- SrPd4Al8 [I4/mmm]: revTPSS magnetization M 0.00 μB per atom
- LiHf3S6 [P-3m1]: r2SCAN+rVV10 mass density 6.04 g/cm³, formation energy ΔEcp relative to the most competing phases 17 meV per atom, cohesive energy Ec 5.79 eV/atom, density of states at the Fermi energy 0.26 per eV per atom